Ba2InTe4 [P21/m], neutral In vacancy, 28-atom cell by GGA-PBEsol (remark: doubtful) -> density of electronic states g(E) within roughly 0.4 eV on either side of the Fermi level 0.581 states/eV per atom
FePd3Ni2 [P2/m] by HSE12 (remark: doubtful: it relaxed to a cell whose proportions differ from the given one's by over 8%) -> net magnetization 1.02 μB per atom
SnBi4S7 [P-3m1], Cl substitutional on S (Cl_S) (site 2 of 4), 1 in 21 by r2SCAN meta-GGA (remark: doubtful: it includes the strain energy of another functional's geometry) -> ΔE_sub -0.20 eV
Cd2SnSiO6 [R3], Sb substitutional on Sn (Sb_Sn), 1 in 4 by r²SCAN+D3(BJ) -> calculated widest gap in the density of states around EF 2.154 eV, calculated energy gap between occupied and unoccupied states 0.000 eV
Mn2VCr3W2O16 [Imm2] by r²SCAN-L (remark: not the ground state) -> net magnetization 0.71 μB per atom
KNa2CrO4 [I-42m] by r²SCAN+rVV10 (remark: doubtful: it includes the strain energy of another functional's geometry) -> enthalpy of formation -2.04 eV/atom
Y2TaNb3Ge4 [C222] by PET-OMAD-S (machine-learned potential) -> vt (polycrystal) 2.084 km s⁻¹, Debye characteristic temperature from elastic data 262.0 K
RuCo2Cu4Au2 [Immm] by HSE06 hybrid DFT (remark: doubtful: it includes the strain energy of another functional's geometry) -> enthalpy of formation 0.06 eV/atom
Sr3BiO6 [R-3], Sb substitutional on Bi (Sb_Bi), 1 in 4 by DFT-LDA (remark: doubtful: it includes the strain energy of another functional's geometry) -> ΔE_sub -2.77 eV
Sc5ZrN6 [C2/m] by r2SCAN meta-GGA -> unit cell dimension a 5.523 Å, lattice constant b 9.569 Å, lattice parameter c 5.523 Å
SrIrCoO6 [P312], (11-20)-oriented surface, 10.1 Å film by HSE06 hybrid DFT (remark: doubtful: the run may have ended in a false, metastable or unconverged electronic or spin state) -> calculated energy gap 0.54 eV
CsRb3Cd2Sn2Te8 [P222] by HSE06 hybrid DFT -> V/N 38.6 Å3/atom
RhNbO4 [P2/c], (010) surface, 11.4 Å film by GGA-PBEsol -> calculated minimum direct energy gap 0.755 eV
ZrRuCoGa [F-43m], neutral Ga vacancy, 32-atom cell, from the pure elements by PET-MAD-S 1.6 (machine-learned potential) -> energy of formation 3.68 eV
MnSnSe4 [C2/m], atomically thin sheet, 2 layers by PBEsol+SOC -> calculated energy gap 0.00 eV
Pt8Ge [I4/mmm], (100)-oriented surface, 8.3 Å film by r²SCAN+SOC (remark: doubtful: it includes the strain energy of another functional's geometry) -> specific surface energy 1.60 J/m^2
Ba6RhPd2Au [R3] by v2-sregTM -> density of electronic states g(E) within roughly 0.4 eV on either side of the Fermi level 0.633 states/eV per atom
Mn2FeSn [F-43m], (110)-oriented surface, 4.2 Å film by r2SCAN meta-GGA -> density of electronic states g(E) within roughly 0.2 eV on either side of the Fermi level 0.586 states/eV per atom, spin polarization P close to the Fermi level -50.59 %, highest spin moment of any atom 4.212 μB
CrIr2Rh [I-4m2], (100)-oriented surface, 3.8 Å film by GGA-PBEsol (remark: doubtful: this method may have relaxed the cell to another structure than the given one) -> highest spin moment of any atom 2.103 μB
Zr6C5O [C2/m], (010)-oriented surface, 9.9 Å film by GGA-PBEsol -> specific surface energy 3.98 J/m^2
CaCo2B2N [I4/mmm] by r2SCAN meta-GGA -> unit cell dimension a 3.445 Å, lattice parameter c 10.41 Å
In3Al2As4Sb [Imm2], (010)-oriented surface, 8.5 Å film by PBEsol+D3 -> ionization energy 4.70 eV
AuCoO2 [P6_3/mmc], Mn substitutional on Co (Mn_Co), 1 in 8 by GGA-PBEsol (remark: doubtful: the moment doesn't fit the electron count, so bands are partly filled on this k-mesh) -> total spin magnetic moment of the cell 3.625 μB, highest spin moment of any atom 2.684 μB
BaCuSi2P3 [P21/m], Al substituting for Si, 1 in 8 by r2SCAN meta-GGA -> calculated widest gap in the density of states around EF 0.495 eV, calculated energy gap between occupied and unoccupied states 0.000 eV
MgAg6Al [P4/mmm] by GGA-PBEsol -> density of electronic states g(E) within roughly 0.4 eV on either side of the Fermi level 0.281 states/eV per atom
Sr4Ga3Ge [Pmm2], Ca substitutional on Sr (Ca_Sr) (next to 5 Ga and 2 Ge), 1 in 16 by HSE06 hybrid DFT -> ΔE_sub -0.03 eV
SnGeIn4Se8 [R3m], neutral In-site vacancy (V_In) (6-fold site), 28-atom cell, from the pure elements by DFT-LDA (remark: doubtful: it includes the strain energy of another functional's geometry) -> energy of formation 1.65 eV
Cd5Zn5S8Se2 [Cm], Te substitutional on Se (Te_Se) (site 2 of 2), 1 in 4 by DD-r²SCANH -> calculated widest gap in the density of states around EF 2.182 eV, calculated energy gap between occupied and unoccupied states 2.182 eV
MgHgTe2 [C2/c] by GGA-PBEsol -> Hill shear modulus 10.67 GPa, E_VRH 27.03 GPa, isotropic Poisson ratio (VRH) 0.267
Ca2Ru3O8 [C2/m], (110)-oriented surface, 14.9 Å film by HSE03 -> net magnetization 0.26 μB per atom
IrRh2Co4 [C2/m], (100)-oriented surface, 8.5 Å film by GGA-PBEsol -> specific surface energy 2.66 J/m^2
BaPd2GeAs [I4/mmm], neutral Pd-site vacancy (V_Pd) (5-fold site), 30-atom cell, from the pure elements by GGA-PBEsol -> energy of formation 1.66 eV